| crystal | case | functional | remark | Arrhenius activation energy of desorption of the gaseous product (250 °C) [eV] | log10 of the rate constant of desorption of the gaseous product in s⁻¹ (250 °C) |
|---|---|---|---|---|---|
| methylated amorphous SiO2 with 2.8 Si-CH3/nm² and 1.4 OH/nm² (model of SiOCH) | reaction O-H* + Ru(EtCp)(NC4H4) → O-Ru(EtCp)* + pyrrole (Ru(EtCp)(NC4H4) = (ethylcyclopentadienyl)(pyrrolyl)ruthenium) at a full inhibitor layer of (dimethylamino)trimethylsilane (bound by SiMe3(NMe2) + H* → SiC3H9* + C2H7N; 0.7 per nm²), A = 1.45 nm², P = 10 Pa | transition-state theory on ωB97M-V//r2SCAN+rVV10 | not checked against measurements; one patch of a glass that a learned potential made; the slab may have a lower form; with estimated vibrations | 0.82 | 9.6 |
| amorphous Si3N4 with F and NH surface densities of 4.3 and 4.3 nm⁻², respectively | reaction N-H* + HfCl4 → N-HfCl3* + HCl, A = 1.16 nm², P = 10 Pa | transition-state theory on ωB97M-V//r2SCAN+rVV10 | not checked against measurements; its edge-sharing tetrahedra may be unusually reactive; one patch of a glass that a learned potential made; the slab has a lower form; with estimated vibrations | 0.32 | 11.7 |